First-principles data

| compound | case | theory | remark | result |
|---|---|---|---|---|
| a-Si3N4 with an areal density of 4.3 per nm² for NH2 and 4.3 per nm² for NH | bis(ethylcyclopentadienyl)ruthenium adsorbed on a full inhibitor layer of methanesulfonic acid (bound by MeSO3H + NH2* → CH3SO3* + NH3; 3.4 per nm²), less one molecule per cell,, 1.16 nm² cell | rev-vdW-DF2//r²SCAN+rVV10 | not checked against measurements; one patch of a glass that a learned potential made; the slab has a lower form | non-dissociative adsorption energy (negative if bound) -0.78 eV |
| dried a-SiO2 slab with a free OH coverage of 1.4 nm⁻² and strained Si exposed at the surface | Hf atom (bonded to 3 N and 5 C, and to O of the surface) of intact adsorbed HfCp(NMe2)3, coverage 0.69 per nm² | HSE06 ΔSCF on r²SCAN+rVV10 geometries | not checked against measurements; one small patch, and a learned potential made the glass; the surface is metastable, as it has a lower form; partly dissociated, with a bond stretched by over 18%; less sure for a transition metal in a compound | ΔBE(Hf 4f7/2) relative to Hf bonded to 3 N and 5 C in HfCp(NMe2)3(g) 2.02 eV |
| Si-terminated Mo5Si3(110) with an adlayer of CHC | 1.01 nm² cell | rev-vdW-DF2 | not checked against measurements; the surface itself rearranges | E_f per adsorbate at 7.0 nm⁻² (average, referenced to CH4(g) and H2(g)) 3.34 eV; E_f per adsorbate at 8.0 nm⁻² (average, referenced to CH4(g) and H2(g)) 3.43 eV; E_f per adsorbate at 9.0 nm⁻² (average, referenced to CH4(g) and H2(g)) 3.57 eV; E_f per adsorbate at 9.9 nm⁻² (average, referenced to CH4(g) and H2(g)) 3.67 eV; E_f per adsorbate at 11.9 nm⁻² (average, referenced to CH4(g) and H2(g)) 3.87 eV |
| nitrogen vacancy near the interface of silicon (001) with Si2N2O | 1.4 Å into the amorphous Si2N2O from interface 1, total charge +2, reaction: H in the N vacancy → the vacancy + H on a nearby anion | HSE06 + transition-state theory with a kT/h prefactor | one path at one site in one model; the products have a lower arrangement; not checked against measurements | log10 of the backward rate constant in s⁻¹, including ZPE correction, at 125 °C 5.9; log10 of the backward rate constant in s⁻¹, including ZPE correction, at 400 °C 9.0 |
| single Cu adatom on Mo(110) with Ag in a quarter of its top layer | - | transition-state theory on r²SCAN+rVV10 | not checked against measurements; the added element's arrangement is assumed; the prefactor is assumed, and may be tenfold off | single-path rate of place exchange between adatom and surface atom at 25 °C 2700 s⁻¹; single-path rate of place exchange between adatom and surface atom at 100 °C 170000 s⁻¹; single-path rate of place exchange between adatom and surface atom at 250 °C 1.8e+07 s⁻¹; single-path rate of place exchange between adatom and surface atom at 400 °C 2.5e+08 s⁻¹ |
| amorphous In-Ga-Zn oxide (In:Ga:Zn = 1:2:1) | O atom (bonded to 1 In and 2 Ga; 3.25 Å from the defect) at an O vacancy holding one H (charge -1; as H on metal; the missing O was bonded to 1 In and 2 Ga; nearest metals In at 1.6 Å, Ga at 1.7 Å, Ga at 2.0 Å, Zn at 3.4 Å and In at 3.8 Å) | HSE06 on r²SCAN geometries | such values missed their lab check; a learned potential made the glass; metals trap two of the electrons, and in HSE06 such forms are almost never as stable as charge +1 | ¹⁷O C_Q 4.85 MHz |
| amorphous InGaZnO4 (cooled at 3 K/ps) | In atom (neighbours O at 2.04, 2.11, 2.18, 2.21 and 2.23 Å; nearest metal Zn at 3.03 Å; 4.99 Å from the defect) at an O vacancy (charge +1; the missing O was bonded to 3 In; nearest metals In at 2.1 Å, In at 2.2 Å, In at 2.3 Å, Zn at 2.9 Å and Ga at 3.4 Å) | HSE06 on r²SCAN geometries | not checked against measurements; a learned potential made the glass; this method's Ga and In couplings were 30 to 70% too small in two measured radicals; the isotropic part lacks core polarization; this form is never the stable one in HSE06 | Fermi contact term for ¹¹⁵In 247 MHz; ¹¹⁵In hyperfine interaction along the principal axis of weakest coupling 240 MHz; ¹¹⁵In HFCC (intermediate-magnitude principal component) 241 MHz; principal value of A(¹¹⁵In) with the largest magnitude 261 MHz |
| diamond cubic Si | substitutional Mg atom (MgSi), charge 0, spin 1, about C3v symmetry, nucleus: Si with 3 Si at 2.33 Å and 1 Mg at 2.49 Å, 4.18 Å from the atom with the most spin | r²SCAN on HSE06 geometries | - | Voronoi spin population of the atom 0.010 electrons |